Calculated properties

Crystal	Space group	System	Functional	Remark	Result
α-Al2O3	-	Zr–Zr defect pair (Zr_{Al}–Zr_{Al}), charge +1, spin 1/2, about D3 symmetry	PBEsol on HSE06 geometries	-	net spin on all the Al atoms 0.02 electrons; net spin on all the O atoms 0.30 electrons; net spin on all the Zr atoms 0.67 electrons
wurtzite AlN	P63mc	vanadium (V, which isn't a vacancy) on Al's site, charge +1, spin 1/2, about Cs symmetry	DD-PBE0 on HSE06 geometries	sensitive to the k-mesh	net spin on all the Al atoms 0.03 electrons; net spin on all the N atoms 0.00 electrons; net spin on all the V atoms 0.96 electrons